DFT results

According to DFT-r2SCAN, the barium telluride BaTe (No. 225) (same cell size and shape as SrTe) has a computed band gap of 1.57 eV.